Calculated properties

[GGA-PBE] FeCoB (space group Ima2): formation enthalpy = -0.28 eV per atom
[GGA-PBEsol] TiZnTe4 (space group P2/m): formation enthalpy = -0.33 eV per atom
[r²SCAN] In2NAs (space group Pmn21) (remark: doubtful: it includes the strain energy of another functional's geometry): formation enthalpy = -0.07 eV per atom
[PET-MAD-S 1.6 (machine-learned potential)] monoclinic YSc4AlN6 (yttrium scandium aluminum nitride) (space group C2/m, monoclinic): formation enthalpy = -1.95 eV per atom
[SevenNet-l3i5 (machine-learned potential)] orthorhombic WMoTe4 (tungsten molybdenum telluride) (space group Pmmn, orthorhombic), two-dimensional (2D) nanosheet, 1-layer-thick film (remark: doubtful: it includes the strain energy of another functional's geometry): formation enthalpy = -0.21 eV per atom
[GGA-PBEsol] cubic Ta-Mn-Al compound TaMn2Al (space group Fm-3m, cubic): formation enthalpy = -0.31 eV per atom
[LDA] cubic In4AsP3 (space group P-43m, cubic): formation enthalpy = -0.21 eV per atom
[GGA-PBEsol] HfTiN (space group Cmmm) (remark: doubtful: it includes the strain energy of another functional's geometry): formation enthalpy = -1.56 eV per atom
[GGA-PBE] cubic Ru-Rh-Ga compound RuRhGa2 (space group Fm-3m, cubic) (remark: doubtful: it includes the strain energy of another functional's geometry): formation enthalpy = -0.47 eV per atom
[LDA] trigonal TiAsI (space group P3m1, trigonal): formation enthalpy = -0.78 eV per atom
[PW91] rutile TiO2 (space group P42/mnm) (remark: doubtful: it includes the strain energy of another functional's geometry): formation enthalpy = -3.15 eV per atom [measured: formation enthalpy -944 kJ/mol (rutile, 298 K)]
[r²SCAN] monoclinic Mo3S4Se2 (space group Cm, monoclinic) (remark: doubtful: it includes the strain energy of another functional's geometry): formation enthalpy = -0.90 eV per atom